Calculated properties

gaseous AsH2(hmds), name: (bis(trimethylsilyl)amino)arsine; ωB97M-V//ωB97X-D3(BJ); N 2p AO contribution to the ionized MO (vertical ionization): 62 %; C 2p AO contribution to the ionized MO (vertical ionization): 20 %; H 1s AO contribution to the ionized MO (vertical ionization): 9 %; RMS radius of the vertically ionized orbital: 2.0 Å